Calculated properties

When Al2CoFe3O8 in P222_1 is calculated with r2SCAN+U, the volumetric mass density is 4.82 g/cm^3 and the formation energy with respect to competing phases is 24 meV atom⁻¹.